First-principles data

Cd on In's site in bixbyite In2O3 [Ia-3] (charge 0, spin 1/2, on the In site with 6 O at a mean 2.19 Å, about C2 symmetry, nucleus: O with 3 In at 2.15 to 2.20 Å and 1 Cd at 2.25 Å, 2.82 Å from the atom with the most spin, mean of 2 alike) was studied in HSE06, where its ¹⁷O isotropic hyperfine coupling constant equals -18.8 MHz, its uniaxial hyperfine constant b of the oxygen-17 nucleus (A∥ = a + 2b) equals -25.5 MHz, its e²qQ/h for ¹⁷O equals -0.81 MHz, its η_EFG equals 0.78, its site spin magnetisation (Voronoi-cell integration) equals 0.156 electrons and its PAW-sphere s spin population of the atom equals 0.004 electrons. Within r²SCAN, a free-standing 0.42 nm thick (110) film of Al3Zr [I4/mmm] (D023 structure, 3 atomic layers, both faces Al-terminated) (remark: partly reconstructed from the ideal cut) is found to have a Fermi-level DOS per atom of 0.372 states/(eV atom). An O atom (bonded to 1 Hf at 2.10 Å, 2 Zr at 2.10 to 2.19 Å and 1 Mg at 2.11 Å; bonded to the added Mg; 3.8 Å into the orthorhombic Hf0.5Zr0.5O2 from the electrode's outer plane that the polarization points towards) at Mg on Hf's site (3.0 Å into the orthorhombic Hf0.5Zr0.5O2 from the electrode's outer plane that the polarization points towards) in a stack of orthorhombic-phase Hf₀.₅Zr₀.₅O₂ with TiN(111) top and bottom electrodes and 5.6 O atoms added per nm² was studied in PBEsol ΔSCF on r2SCAN geometries (remark: atoms' shifts narrowly missed their lab check; one small model of the interface; the oxide has a head-to-head domain wall; the oxide's binding energies are probably too high), where its O 1s BE (vs. E_F, calibrated to one measured line) equals 531.63 eV. A Ga atom (bonded to 4 O; 2.98 Å from the defect) at an O vacancy holding one H (charge +1; as H on metal; the missing O was bonded to 1 In, 2 Ga and 1 Zn; nearest metals Ga at 2.0 Å, Zn at 2.1 Å, In at 2.3 Å, Ga at 2.4 Å and Ga at 3.4 Å) in amorphous 2:3:1 indium-gallium-zinc oxide was studied in LAK on r2SCAN geometries (remark: such values missed their lab check; a learned potential made the glass; includes a lasting rearrangement of the glass), where its ⁷¹Ga QCC (C_Q) equals -12.0 MHz. An O atom (bonded to 1 Ga and 3 Zn; 3.54 Å from the defect) at interstitial H (charge +1; as a hydroxyl; nearest metals Zn at 2.4 Å, Zn at 2.6 Å, Zn at 3.1 Å, Ga at 3.1 Å and Zn at 3.1 Å) in a-GaZnO (Ga:Zn = 1:5) was studied in r²SCAN (remark: not checked against measurements; a learned potential made the glass; without the cell's charged background, about 0.2 eV higher per unit of positive charge; with the core hole its sign may differ), where its O 1s binding energy shift in the initial-state approximation, relative to the O mean in the pristine film equals 0.38 eV and its initial-state O 1s core-level binding energy shift relative to the same atom in the defect-free structure equals 0.05 eV. Within PBEsol, the band of the umbrella of CH3 bonded to C (mixed with the wag of CH2 bonded to C and O; 3 modes per cell) at the reacting site after the step O-H* + Hf(OEt)4 → O-Hf(OEt)3* + EtOH on OH-terminated α-cristobalite SiO₂(101) with 4.9 single Si-OH groups per nm² (computational cell 1.6 nm² in area) (remark: not checked against measurements; the product may have lower forms) is found to have an integrated IR absorption intensity per cell, polarised along the surface normal of 1.4 km/mol. an individual Nb atom on an uncovered GaN(10-10) substrate was studied in transition-state theory on r2SCAN+rVV10 (remark: this method missed its lab check on barriers; the adatom is metastable, as it's lower once it enters or rearranges the surface; assumes that the spin changes freely along the path), where its surface-diffusion hop rate per path, lowest-barrier direction, 25 °C equals 5e-09 s⁻¹, its surface-diffusion hop rate per path, lowest-barrier direction, 100 °C equals 9.6e-05 s⁻¹, its surface-diffusion hop rate per path, lowest-barrier direction, 250 °C equals 7.4 s⁻¹ and its surface-diffusion hop rate per path, lowest-barrier direction, 400 °C equals 3800 s⁻¹. Within r2SCAN+rVV10, the band of the symmetric C-H stretch of CH3 bonded to C (2 modes per cell) at the reacting site after the step Cu(acac)2 → Cu(acac)* + acac* on pristine Ru(0001) slab (computational cell 1.0 nm² in area) (remark: such values missed their lab check in r2SCAN+rVV10; the product may have lower forms) is found to have a min. harmonic freq. in the band of 2984 cm-1 and a maximum harmonic wavenumber among the band's modes of 3014 cm-1.